DFT results

AcB3O6 [Ibam, no. 72] was studied in DFT-HSE06, where its calculated min. direct gap equals 6.71 eV, its bandgap calculated with spin–orbit coupling (SOC) equals 6.67 eV and its calculated Eg^dir (with SOC) equals 6.67 eV.
BaLa2CrO5 [Immm, no. 71] was studied in r2SCAN+U, where its Ba 5p electron count per atom (filled states) equals 5.9, its normalized first moment of the occupied Ba 5p projected density of states about the VBM equals -14.44 eV, its La 5d electron count per atom (filled states) equals 1.2, its normalized first moment of the occupied La 5d projected density of states about the VBM equals -4.86 eV, its La 4f electron count per atom (filled states) equals 0.2 and its normalized first moment of the occupied La 4f projected density of states about the VBM equals -4.06 eV.
MgZrCo4 [F-43m, no. 216] was studied in DFT-r2SCAN, where its volume equals 14 A^3/atom.
Within r2SCAN+rVV10, C13H8N2O5 [Fdd2] is found to have a volume of 10 A^3/atom.
ScNi2Cu3 [P6/mmm, no. 191] was studied in DFT-r2SCAN, where its DOS(EF) equals 0.45 per eV per atom.
Zr5Co4Pt [P4/mmm, no. 123] was studied in DFT-r2SCAN, where its shortest Zr–Co bond length equals 2.79 Å and its shortest Zr–Pt bond length equals 2.87 Å.
Within DFT-r2SCAN, Y5Ag2Bi [I4/mcm] is found to have a shortest Y–Ag bond length of 3.04 Å and a shortest Y–Bi bond length of 3.30 Å.
Within r2SCAN+U shifted to the HSE06 gap, LiVO(PO4) [Pnma, no. 62] is found to have an index of refraction for a-polarized light (589 nm) of 2.03, a refractive index at 589 nm for light polarized along b of 1.83 and a refractive index for 589 nm light polarised parallel to the c-axis of 1.80.